Calculated properties

[PBEsol ΔSCF on r2SCAN+rVV10 geometries] clean monoclinic ZrO₂(1̄11) surface, surface Zr atom (bonded to 6 O, and to O of the adsorbate; 1.4 Å below the adsorbate-free surface's top heavy atom; one of 3 alike) beside intact adsorbed W(CO)6, coverage 0.75 per nm² (remark: its lab check passed, but had no case like this; its calibration, in a metal, may not carry over; less sure, as electrons probably drifted into a level that the hole pulls down; less sure for a transition metal in a compound): Zr 3d5/2 binding energy (referenced to the vacuum level of the adsorbate-free surface, calibrated to one measured line) = 186.43 eV
[r2SCAN meta-GGA] a-InGaZnO₄ (low density, 4.75 g/cc), Ga atom (bonded to 4 O; to 5 O without the defect; 2.52 Å from the defect) at an O vacancy (charge +2; the missing O was bonded to 2 Ga and 2 Zn; nearest metals Ga at 1.7 Å, Zn at 2.1 Å, Ga at 2.5 Å, Zn at 2.7 Å and Ga at 3.1 Å) (remark: not checked against measurements; a learned potential made the glass; includes a lasting rearrangement of the glass; without the cell's charged background, about 0.2 eV higher per unit of positive charge; with the core hole its sign may differ): initial-state Ga 1s core-level binding energy shift relative to the Ga average in the defect-free film = 0.19 eV, Ga 1s binding energy shift in the initial-state approximation, relative to the same atom without the defect = -0.02 eV
[r2SCAN on HSE06 geometries] HfZrO₄ (HZO) (Pc), substitutional fluorine impurity at the oxygen site neighboring a substitutional titanium impurity at the hafnium site, polar orthorhombic phase, Hf and Zr in alternate (001) planes, charge +2, spin 1/2, on the O site with 1 Hf and 2 Zr at a mean 2.11 Å, about C1 symmetry, nucleus: O with 1 Ti at 2.10 Å, 1 Hf at 2.16 Å, 1 O at 2.22 Å and 1 Zr at 2.36 Å, with the most spin: nuclear quadrupole coupling constant of ¹⁷O = -7.60 MHz, net spin within the atom's Voronoi cell = 0.546 electrons
[HSE06 ΔSCF on r2SCAN+rVV10 geometries] amorphous SiO2 with 4.1 F per nm², C atom (bonded to 2 H, N and C; one of 4 alike) of intact adsorbed Hf(NEtMe)4, coverage 0.69 per nm² (remark: its lab check passed, but had no case like this; one small patch, and a learned potential made the glass; the surface is metastable, as it has a lower form): C 1s binding energy (referenced to the vacuum level of the adsorbate-free surface, calibrated to one measured line) = 291.35 eV
[harmonic transition-state theory on r2SCAN+rVV10//rev-vdW-DF2] elementary step CH₃OH* → CH₂OH* + H* on O-covered Mo(110) with 10.7 preadsorbed O atoms per nm², 1.12 nm² cell (remark: the same calculation in rev-vdW-DF2 missed its lab check on clean surfaces' barriers; the layer has a lower arrangement that the search missed; any barrier to entering the layer is left out): log10 of the reactive sticking probability at 300 °C, assuming no blocking by the layer = -3.9
[HSE06-D3(BJ)//r2SCAN+rVV10] H-terminated Ge(111) (one H per surface Ge atom), etch step (*Ge)GeH2Cl + HCl(g) → *GeH + GeH2Cl2(g) (HCl breaking the last Ge-Ge back bond), 1.25 nm² cell (remark: its k-points omit Γ, so the gap may be too wide): calculated band gap of the thin slab before the reaction step, including surface states = 1.82 eV, E_HOMO (slab, before reaction, vs. vacuum) = -5.11 eV, energy of the lowest unoccupied state of the initial slab, referenced to vacuum = -3.29 eV, calculated E_g of the thin slab at the TS, surface states included = 1.59 eV, calculated band gap E_g of the thin slab after reaction (surface states included, any gas-phase product removed) = 1.82 eV, highest occupied orbital energy ε_HOMO of the slab relative to E_vac (post-step, any volatile product removed) = -4.87 eV
[HSE06-D3(BJ)//r2SCAN+rVV10] H-terminated GaN(0001) apart from the reaction site, reaction B(C2H5)3(g) + NH2* → NH(B(C2H5)2)* + C2H6(g) (exchange with a surface group; the two bonds swap partners) at a surface Ga atom, H on three top atoms in four, a neighbouring Ga bears H, 1.05 nm² cell (remark: not checked against measurements; the surface rearranged as it relaxed): activation barrier relative to an intermediate = 1.72 eV, energy of the transition state above the separated reactants = -0.44 eV, ΔE‡_rev (adsorbed products) = 1.21 eV
[LDA on r2SCAN+rVV10 geometries] unsupported (1̄11) nanosheet comprising 6 cationic layers of m-HfO₂ (P21/c), with 2 H2O taken up on each face, doped with 1 La for Hf and 1 interstitial H per 44 Å² cell, dopants in the second cation layer (remark: not checked against measurements; sensitive to the arrangement of H): change in the vacuum level difference across the slab relative to the undoped slab (surface closer to the dopants minus surface farther away) = -0.25 eV
[optB88-vdW//rev-vdW-DF2] the reaction Ru(EtCp)(dmpd)* + H* → Ru(dmpd)* + EtCpH* on Ru(10-11), EtCpH: 1-ethylcyclopentadiene, dmpd: 2,4-dimethylpentadienyl (remark: this method puts whole depositions too far uphill): ΔE of reaction with adsorbates at infinite separation = -2.68 eV
[r2SCAN+rVV10] near-interface O vacancy in Si₄O₅N₂/Si(001), 1.9 Å into the amorphous Si4O5N2 from interface 1, total charge 0, reaction: Si-Si + HF → Si-F + H-Si (remark: one path at one site in one model; not checked against measurements): energy change from the isolated neutral site and gaseous HF to the initial state = 0.10 eV, transition-state energy relative to the isolated neutral site and gas-phase HF = 0.71 eV, formation energy of the final state from the neutral site and gas-phase HF = -1.49 eV
[GGA-PBEsol] monoclinic HfO₂(001) surface after amination, with 3.8 bridging NH₂ per nm² and 3.8 bridging OH per nm², band of the Mo-N stretch of NH bonded to two Hf and Mo (mixed with the skeletal bend at Hf bonded to N and five O; one mode per cell) at the reacting site after the step N-H* + MoO2Cl2 → N-MoO2Cl* + HCl, 1.1 nm² cell (remark: not checked against measurements; the product may have lower forms): infrared intensity per cell for polarization perpendicular to the surface = 37 km/mol
[LAK with a full core hole on r2SCAN geometries] amorphous Ga-Zn-O with Ga:Zn = 1:5, O atom (neighbours Ga at 1.83 Å (which has 4 O), Zn at 1.99 Å (4 O), Zn at 2.02 Å (4 O), Zn at 2.27 Å (5 O)), defect-free, quenched sample 6, 1 eV broadening, energy scale calibrated to ZnO's measured peak (remark: not checked against measurements; a learned potential made the glass): O K-edge XAS cross section at the maximum of the sole peak = 0.94 Mb
[r2SCAN+rVV10 with HSE06 band edges] rhombohedral bismuth telluride, substitutional lead impurity at the bismuth site, with the pure elements as reservoirs (remark: not checked against measurements): midgap formation energy = -0.19 eV, favored charge state for the Fermi level at the gap center = -1 e
[PBE0-D3(BJ)//ωB97X-D3(BJ)] gas-phase ligand exchange between Mo(N(CH₃)₂)4 and Si₂H₆ yielding Mo(N(CH₃)₂)3(SiH₃) and SiH₃N(CH₃)₂ (remark: not checked against measurements): activation enthalpy at 298 K relative to the separated reactants on the singlet surface = 64.2 kJ mol⁻¹
[ωB97M-V/SMD//B3LYP-D4] H₂O₂ oxidation of the Ge–Ge linkage of GeH₂(GeH₃)-GeH₃ (a molecular model of germanium) in water, 2 further explicit waters, etchant at 1 mol/L, one-step oxidation (remark: this method missed its lab check; ωB97M-V's barriers for Ge and SiGe are far above those from measured etch rates): free energy of activation ΔG_act (25 °C, max. rise from reactants or any prior minimum) = 167.4 kJ mol⁻¹, log10 of the pseudo-first-order Eyring rate constant per bond in s⁻¹ at 25 °C and 1 mol/L etchant = -16.5, log10 of the dilute-limit bimolecular TST rate constant per bond in M⁻¹ s⁻¹ at 25 °C = -16.5
[HSE06 hybrid DFT] amorphous Hf0.5Zr0.5O2 on amorphous SiO2, Si atom (bonded to 1 H at 1.43 Å and 3 O at 1.60 to 1.64 Å; bonded to the added H; 3.0 Å into the amorphous SiO2 from the interface) at interstitial H (charge -1; 2.5 Å into the amorphous SiO2 from the interface) in a stack (remark: one small model of the interface): ground-state Si partial charge from intrinsic atomic orbitals = 1.55 e
[harmonic transition-state theory on RPBE//rev-vdW-DF2] the reaction Al(iPr-amd)(CH3)* → Al(CH3)* + iPr-amd* on Al-terminated NiAl(100), iPr-amd: N,N'-diisopropylacetamidinate (remark: DFT didn't follow the whole path): log10(k_1/s⁻¹), forward step, T = 200 °C = 4.1, log10(k_1/s⁻¹), forward step, T = 300 °C = 5.6, log10(k_1/s⁻¹), forward step, T = 400 °C = 6.7, log10 k_b (s⁻¹ per site, unit coverages) at 300 °C = -6.8
[HSE06 on r2SCAN+rVV10 geometries] gallium-doped Hf₀.₅Zr₀.₅O₂ in the polar Pca2_1 phase, Ga on 12.5% of cation sites with compensating V_O on 3.12% of O sites, (111) film at 0% biaxial strain, one quasi-random Hf14Zr14Ga4O62 cell, uniform polarization reversal with oxygen crossing the cation planes, through Pbcm (remark: includes an atom's hop to another site): calculated energy band gap (at the transition state) = 5.15 eV
[HSE06 hybrid DFT] regular Si-Si bond with added N near the interface of SiO₂ on Si₀.₅Ge₀.₅(001) strained to Si, 1.6 Å into the Si0.5Ge0.5 from interface 1 (remark: one site in one model; the defect moves or rebonds away from this site): total spin magnetisation in charge state +1 = 0.00 Bohr magnetons, shortest bond distance from the N atom, to a neighbouring Si, charge state +1 = 1.681 angstrom, IAO-based partial atomic charge on N at total charge +1 = -1.10 e
[r2SCAN with semicore states] amorphous Ga-Zn-O with Ga:Zn = 1:1, O atom (bonded to 1 Ga and 2 Zn at 1.84 to 1.99 Å), defect-free, quenched sample 3 (remark: such values missed their lab check; a learned potential made the glass): ¹⁷O quadrupole coupling constant (C_Q) = 4.36 MHz
[GGA-PBEsol] manganese grain-boundary diffusion along the CSL Σ5 (310)[001] symmetric tilt boundary in face-centred cubic copper (remark: the same calculation in r2SCAN missed its lab check): activation energy for diffusion along [001] (including any defect formation energy) = 1.36 eV, activation energy for diffusion along [13̄0] (including any defect formation energy) = 1.47 eV, minimum activation energy over directions, referenced to bulk diffusion = -0.67 eV, activation energy in the easiest direction minus the bulk value, plus the segregation energy = -1.06 eV
[r2SCAN meta-GGA] amorphous In-Ga-Zn oxide (In:Ga:Zn = 1:4:1), Ga atom (bonded to 5 O; 3.64 Å from the defect) (the lower in coupling of 2 such) at interstitial H (charge +1; as a hydroxyl; nearest metals Ga at 2.4 Å, Ga at 2.4 Å, Ga at 2.8 Å, Zn at 2.9 Å and Ga at 3.0 Å) (remark: such values missed their lab check; a learned potential made the glass): C_Q (e²qQ/h) of ⁷¹Ga = -18.2 MHz, EFG asymmetry parameter η = 0.78
[one-shot HSE06 on r2SCAN+rVV10 orbitals and geometries] slab model of the orthorhombic Pca21 HfO₂ (100) surface (free-standing, 6 cation layers), polar axis c, 1×2 cell, bare, doped with 1 Ca for Hf and 1 O vacancy per 51 Å² cell, dopants in the outermost cation layer (remark: not checked against measurements; the doped film is only metastable): energy of solution per Ca ion, rock-salt CaO taken up, monoclinic HfO₂ given off = -0.170 eV per Ca
[r2SCAN meta-GGA] a-In–Ga–Zn–O with cation ratio In:Ga:Zn = 2:1:3, O atom (bonded to 1 In, 1 Ga and 2 Zn; 2.95 Å from the defect) at an O vacancy (charge 0; the missing O was bonded to 2 In and 1 Zn; nearest metals Zn at 1.3 Å, In at 2.1 Å, In at 2.2 Å, Ga at 2.9 Å and Ga at 3.0 Å) (remark: such values missed their lab check; a learned potential made the glass): ¹⁷O quadrupole coupling constant (C_Q) = 2.00 MHz, EFG asymmetry parameter η = 0.58
[r2SCAN meta-GGA] a-In–Ga–Zn–O with cation ratio In:Ga:Zn = 1:2:1, O atom (bonded to 3 In and 1 Ga; 3.85 Å from the defect) at an O vacancy (charge 0; the missing O was bonded to 1 In and 2 Zn; nearest metals Zn at 1.6 Å, In at 1.6 Å, Zn at 1.9 Å, Ga at 3.4 Å and Ga at 3.6 Å) (remark: not checked against measurements; a learned potential made the glass; with the core hole its sign may differ): initial-state O 1s core-level binding energy shift relative to the O average in the defect-free film = 0.05 eV, O 1s binding energy shift in the initial-state approximation, relative to the same atom without the defect = -0.18 eV
[r2SCAN-D4/SMD//B3LYP-D4] the aqueous reaction Si(OH)2(NH2)(NHSiH3) + H2O2 → SiH3(NH2) + Si(OH)2(NH2)(OOH), undissociated molecules at 1 mol/L in pure water, no explicit solvent (remark: checked against only a few measurements): reaction free energy at 25 °C = -23.7 kJ mol⁻¹
[r2SCAN meta-GGA] added Mo atom in a-ZrO₂, charge +2, mean over cells' lowest sites (remark: a learned potential made the glass; charge or spin leaves the guest in some cells): QTAIM charge of Mo = 1.72 e, net spin moment = 2 Bohr magnetons
[harmonic transition-state theory on optB88-vdW//rev-vdW-DF2] the reaction Al(CH3)2Cl* → Al(CH3)2* + Cl* on Al-terminated Al3Ti(110) precovered with 6.4 I per nm², 1.4 nm² cell (remark: the same calculation in rev-vdW-DF2 missed its lab check on clean surfaces' barriers; the layer has a lower arrangement that the search missed; the saddle has no imaginary mode on a rigid slab; the surface itself rearranges; counts from the reactant's rearranged layer; the top may be too high, as its layer is in a higher form than the reactant's; may be too fast, as any rise to the separated fragments isn't counted): log10 of the reactive sticking probability at 300 °C, assuming no blocking by the layer = -7.5
[HSE06 hybrid DFT] C (carbon) (Fd3̄m), nitrogen at a substitutional site neighboring a lattice vacancy, net spin 0 μB at charge +1 and 1 μB at charge 0 (remark: may be a broken-symmetry spin state): mass-weighted lattice relaxation ΔQ between the +1 and 0 charge states = 0.39 amu^½ Å, maximum ionic displacement between the +1 and 0 charge states = 0.04 angstrom
[optB88-vdW on rev-vdW-DF2 geometries] bare Co(0001) surface, ordered monolayer of the phosphonic acid C11H26NO3P (R-PO(OH)2 → RPO3H* + ½ H2, R = 11-aminoundecyl), 3.17 molecules per nm², 1 per cell (remark: not checked against measurements; uncertain by about 0.2 μB): adsorbate-induced shift in the spin moment of the FM slab = 0.1 μB per molecule
[HSE06 ΔSCF] a-Al₂O₃/a-InGaZnO₄ stack, Ga atom (bonded to 3 O at 1.79 to 1.83 Å and 1 F at 1.91 Å; bonded to the added F; 0.4 Å into the amorphous InGaZnO4 from the interface) at an O vacancy with added F (charge +1; 0.9 Å into the amorphous Al2O3 from the interface) in a stack (remark: atoms' shifts narrowly missed their lab check; one small model of the interface; includes a wider rearrangement of the stack; atoms move off their sites): Ga 2p BE shift (reference: mean peak position inside the amorphous InGaZnO₄, defect absent) = 0.38 eV
[r2SCAN meta-GGA] IrSi (iridium monosilicide) (Pnma), substitutional copper impurity at the silicon site: q_Bader(Cu) = 0.20 e, Cu site moment, m(Cu) = 0 Bohr magnetons, defect relaxation volume = 0.2 Å^3, shortest Cu-Ir interatomic distance = 2.53 angstrom, shortest Cu-Si interatomic distance = 2.61 angstrom